Simulation summary

| Crystal | Space group | System | Method | Remark | Result |
|---|---|---|---|---|---|
| Mg2SiO4 | #36 | Co_Mg (6-fold site), 12.5% Co | rSCAN | - | total magnetic moment per cell 3 Bohr magnetons; maximum spin magnetic moment on a single atom 2.639 Bohr magnetons |
| Rh2NiInB | P2/m | Se substituting for B, 1 in 6 | r2SCAN+SOC | - | near-Fermi-level density of states (DOS, window half-width ≈ 0.4 eV) 0.470 states/eV per atom |
| Sc3RhNi2Ge3 | #38 | - | PET-OMat-S (machine-learned potential) | - | formation enthalpy -0.84 eV/atom |
| Ni2Cu3Al3 | #189 | Al_Ni^{0}, 24-atom cell | r2SCAN meta-GGA | - | mean outward displacement of first-shell atoms from the defect site 0.035 Å; largest displacement of a host atom 0.220 Å |
| NaO | P63/mmc | N substituting for O, 1 in 16 | HSE06 hybrid DFT | doubtful: it includes the strain energy of another functional's geometry | substitutional energy 3.63 eV |
| ordered ScSe0.5S0.5 | #194 | - | HSE06 hybrid DFT | - | calculated bandgap energy 0.00 eV |
| AgPtCu10 | #139 | - | HSE06 hybrid DFT | - | mean atomic volume 12.8 Å3/atom |
| Pt2S3 | #166 | Rh_Pt (3-fold site), 1 in 12 | MS-PBEl | - | near-Fermi-level density of states (DOS, window half-width ≈ 0.4 eV) 0.228 states/eV per atom |
| BaPt2Au3 | #191 | - | HSE06 hybrid DFT | - | bulk modulus K 114 GPa |
| La2Ir3ZnGe4 | #21 | - | mBEEF | - | near-Fermi-level density of states (DOS, window half-width ≈ 0.4 eV) 0.564 states/eV per atom |
| Ca3SnSe4 | #123 | (110) slab, 5.9 Å film | DFT (PBEsol) | - | surface energy 0.36 J m⁻² |
| NaAlP2S6 | #43 | Li_i^{0}, 40-atom cell, from the pure elements | DFT-LDA | doubtful: it includes the strain energy of another functional's geometry | ΔEf -0.74 eV |
| ordered NbW0.5Mo0.5 | - | slab model of the (110) surface, about 9 Å thick, with Cr for the outermost Mo | DFT (PBEsol) | - | mean nearest-neighbour distance 2.643 Å; vertical height h between the lowest and highest atoms 6.638 Å; nearest-neighbour separation between a substitutional atom and the host film 2.566 Å |
| In3Cu2Co2Sb3 | P3m1 | - | DFT-LDA | - | near-Fermi-level density of states (DOS, window half-width ≈ 0.2 eV) 0.493 states/eV per atom |
| Mg3La3Au2In | #189 | (10-10) slab, 6.5 Å film | DFT (PBEsol) | - | near-Fermi-level density of states (DOS, window half-width ≈ 0.2 eV) 1.073 states/eV per atom |
| BeCdSi2As4 | #82 | Au_Cd, 1 in 4 | r2SCAN meta-GGA | - | lattice parameter a 5.550 Å; lattice parameter c 11.00 Å; mean dopant-site bond length (CN = 4) 2.520 Å; relative change in volume per atom -0.915 % |